Computed values

formula & space group & case & method & remark & initial-state Sn 3d binding-energy shift with respect to the Sn_Si defect with charge 0 [eV] \\
\hline
diamond cubic Si & Fd-3m & Pt on Si's site next to Sn on Si's site, charge +2, atom: Sn with 3 Si at 2.55 to 2.56 Å and 1 Pt at 2.59 Å, part of the defect & r2SCAN ΔSCF & such values missed their lab check, which had only other elements; one k-point can split like atoms by about 0.3 eV & 0.91 \\